Simulation summary

a-Si:H (10% H, H12Si108 cell), reaction Si-H + H2O → Si-OH + H2 of one molecule with one Si-H bond, at one 1.5 Å bond picked for a low transition state, with the attacked Si bonded to H at 1.50, Si at 2.30, Si at 2.32 and Si at 2.32 Å, and the leaving H to 1 Si by PBE0-D3(BJ) on r²SCAN+rVV10 geometries (remark: a learned potential made the glass) -> calculated E_g(Γ) before the molecule arrives 2.33 eV, calculated E_g (supercell, Γ, pre-reaction complex) 2.32 eV, calculated zone-centre energy gap of the cell at the reaction's saddle point 2.27 eV, calculated E_g (supercell, Γ, product state) 2.35 eV
Si28B24N54C8H10 model of amorphous SiBCN with 8 at.% hydrogen, reaction Si-C + HF → Si-F + H-C of one molecule with one Si-C bond, at one 1.98 Å bond picked for a low transition state, with the attacked Si bonded to 3 N and 1 C, and the leaving C to 1 B and 3 Si at angles of 97°, 102° and 136° to the bond by PBE0-D3(BJ) on r²SCAN+rVV10 geometries (remark: the glass is a bond-switching model; this glass's gap and easiest reactions may be those of defects) -> calculated E_g(Γ) before the molecule arrives 3.82 eV
a-SiCN:H with 39 at.% H (modeled as Si36N22C28H54), reaction Si-H + H2O → Si-OH + H2 of one molecule with one Si-H bond, at one 1.5 Å bond picked for a low transition state, with the attacked Si bonded to 1 H, 1 N and 2 C, and the leaving H to 1 Si by PBE0-D3(BJ) on r²SCAN+rVV10 geometries (remark: the glass is a bond-switching model) -> calculated E_g(Γ) before the molecule arrives 5.49 eV, calculated E_g (supercell, Γ, pre-reaction complex) 5.50 eV, calculated zone-centre energy gap of the cell at the reaction's saddle point 5.50 eV, calculated E_g (supercell, Γ, product state) 5.49 eV
MgSiO3 in non-crystalline form, reaction Mg-O + H2O → Mg-OH + H-O of one molecule with one Mg-O bond, at one 3.04 Å bond picked as typical, with the attacked Mg bonded to 5 O, and the leaving O to 2 Si at angles of 77° and 149° to the bond by r²SCAN+rVV10 (remark: a learned potential made the glass) -> calculated E_g(Γ) before the molecule arrives 3.97 eV, calculated E_g (supercell, Γ, pre-reaction complex) 4.18 eV
low-k organosilicate glass (SiCOH) with a 1:3 CH3:Si ratio (Si30C10O55H30 supercell), reaction Si-CH3 + H2O → Si-OH + CH4 of one molecule with one Si-CH3 bond, at one 1.83 Å bond picked for a low transition state, with the attacked Si bonded to 3 O and 1 C, and the leaving C to 3 H and 1 Si at angles of 110°, 111° and 112° to the bond by PBE0-D3(BJ) on r²SCAN+rVV10 geometries (remark: the glass is a bond-switching model) -> calculated E_g(Γ) before the molecule arrives 8.00 eV, calculated E_g (supercell, Γ, pre-reaction complex) 7.61 eV, calculated zone-centre energy gap of the cell at the reaction's saddle point 6.94 eV, calculated E_g (supercell, Γ, product state) 8.05 eV
H-free amorphous silicon oxycarbide with 9 at.% C (Si42C10O64 model), reaction Si-C + H2O → Si-OH + H-C of one molecule with one Si-C bond, at one 1.94 Å bond picked for a low transition state, with the attacked Si bonded to 3 O and 1 C, and the leaving C to 4 Si at angles of 106°, 110° and 114° to the bond by PBE0-D3(BJ) on r²SCAN+rVV10 geometries (remark: the glass is a bond-switching model) -> calculated E_g(Γ) before the molecule arrives 7.16 eV, calculated E_g (supercell, Γ, pre-reaction complex) 7.22 eV, calculated zone-centre energy gap of the cell at the reaction's saddle point 5.77 eV, calculated E_g (supercell, Γ, product state) 7.32 eV
amorphous Si2N2O, reaction Si-O + H2 → Si-H + H-O of one molecule with one Si-O bond, at one 1.63 Å bond picked for a low transition state, with the attacked Si bonded to 3 O and 1 N, and the leaving O to 2 Si at an angle of 120° to the bond by PBE0-D3(BJ) on r²SCAN+rVV10 geometries (remark: a learned potential made the glass) -> calculated E_g(Γ) before the molecule arrives 5.91 eV, calculated E_g (supercell, Γ, pre-reaction complex) 5.95 eV
Si40O40N18C10H14 model of amorphous SiOCN with 11 at.% hydrogen, reaction Si-O + H2O → Si-OH + H-O of one molecule with one Si-O bond, at one 1.63 Å bond picked as typical, with the attacked Si bonded to 2 O, 1 N and 1 C, and the leaving O to 2 Si at an angle of 126° to the bond by r²SCAN+rVV10 (remark: the glass is a bond-switching model) -> calculated E_g(Γ) before the molecule arrives 4.68 eV, calculated E_g (supercell, Γ, pre-reaction complex) 4.72 eV
SiO2 in non-crystalline form, reaction Si-O + H2O → Si-OH + H-O of one molecule with one Si-O bond, at one 1.62 Å bond picked as typical, with the attacked Si bonded to 4 O, and the leaving O to 2 Si at an angle of 128° to the bond by r²SCAN+rVV10 (remark: a learned potential made the glass) -> calculated E_g(Γ) before the molecule arrives 6.22 eV, calculated E_g (supercell, Γ, pre-reaction complex) 5.58 eV, calculated zone-centre energy gap of the cell at the reaction's saddle point 6.17 eV, calculated E_g (supercell, Γ, product state) 6.07 eV
Hf2Si2O5N2 in non-crystalline form, reaction Si-N + HF → Si-F + H-N of one molecule with one Si-N bond, at one 1.78 Å bond picked for a low transition state and for a low product, with the attacked Si bonded to 3 O and 1 N, and the leaving N to 3 Si at angles of 116° and 120° to the bond by PBE0-D3(BJ) on r²SCAN+rVV10 geometries (remark: a learned potential made the glass; the molecule splits at another bond first) -> calculated E_g (supercell, Γ, product state) 4.93 eV
B/P co-doped amorphous silica (3 B and 2 P per 14 Si, Si28B6P4O75 supercell), reaction P-O + H2O → P-OH + H-O of one molecule with one P-O bond, at one 1.58 Å bond picked for a low transition state, with the attacked P bonded to 4 O, and the leaving O to 1 P and 1 Si at an angle of 131° to the bond by PBE0-D3(BJ) on r²SCAN+rVV10 geometries (remark: the glass is a bond-switching model) -> calculated E_g(Γ) before the molecule arrives 7.73 eV, calculated E_g (supercell, Γ, pre-reaction complex) 7.74 eV, calculated E_g (supercell, Γ, product state) 7.83 eV
TiO2 in non-crystalline form, reaction Ti-O + HF → Ti-F + H-O of one molecule with one Ti-O bond, at one 1.95 Å bond picked as typical, with the attacked Ti bonded to 6 O, and the leaving O to 3 Ti at angles of 107° and 135° to the bond by r²SCAN+rVV10 (remark: a learned potential made the glass) -> calculated E_g(Γ) before the molecule arrives 3.00 eV